Computed values

amorphous form of AlF3, top Al atom (originally bonded to 5 F) carrying 2 HCOO (the surface has 2 F fewer), 1.39 nm² cell by r²SCAN+rVV10 (remark: a state may be metastable; one site of one small amorphous model) => Bader charge of the Al atom 2.63 e, total Bader charge of the ligands -1.69 e, outward displacement of the Al atom 0.29 Å, length of the Al atom's shortest bond to the surface 1.81 Å, number of the Al atom's remaining bonds to the surface 3
clean surface of amorphous Al2O3, top Al atom (originally bonded to 3 O) carrying 3 acnac (the surface has 3 H on its O atoms; acnac = 4-iminopent-2-en-2-olate), 1.11 nm² cell by r²SCAN+rVV10 (remark: a state may be metastable; crowded by its periodic images; one patch of a glass that a learned potential made) => Bader charge of the Al atom 2.59 e, total Bader charge of the ligands -2.60 e, outward displacement of the Al atom 1.92 Å, length of the Al atom's shortest bond to the surface 1.89 Å, number of the Al atom's remaining bonds to the surface 1